DFT results

tetragonal Sc5Au4In in P4/mmm, v_Sc^0 center (site 1 of 3), pure-element reservoirs, 40-atom supercell; DFT (r2SCAN); formation energy: 2.34 eV
tetragonal CuAuSn in I4/mmm, (100) surface, 8.2 Å slab; DFT (r2SCAN); calculated band gap: 0.00 eV
α-NiMoO4, Ti_Mo center (site 1 of 2), 1 in every 4 substituted; DFT (r2SCAN); substitution energy: -0.01 eV
rhombohedral Y2Sc2GaN5 in R3m, v_Sc^0 center (site 2 of 2), calculated in a cell of 30 atoms; hybrid DFT (HSE06) (remark: doubtful: the moment doesn't fit the electron count, so bands are partly filled on this k-mesh); calculated largest gap near E_F: 1.420 eV; calculated highest occupied to lowest unoccupied eigenvalue gap: 0.000 eV; total spin moment per cell: 2.5 μ_B; max. atomic spin moment m_s: 0.358 μ_B
tetragonal Ta2Cu3 in I4/mmm, Zn_Cu center (next to 8 Cu and 4 Ta), 1 in every 15 substituted; DFT (r2SCAN); lattice constant a: 2.776 Å; lattice parameter c: 18.49 Å; average distance from the dopant site to its 12 nearest neighbors: 2.692 Å; per-atom volume change ΔV/V_0: 0.581 %
monoclinic Ac2CoSnO6 in C2/m, Cu_Co center, 1 in every 4 substituted; DFT (PBEsol) (remark: not the ground state; doubtful); calculated largest gap near E_F: 0.622 eV
TiRh8, (110)-oriented slab, approximately 11 Å thick, {100} in cubic notation, with platinum replacing the outermost rhodium; N12; vacuum work function: 4.94 eV
HfSHBr, two-dimensional structure; TASK (remark: doubtful); VBM depth below vacuum: 7.07 eV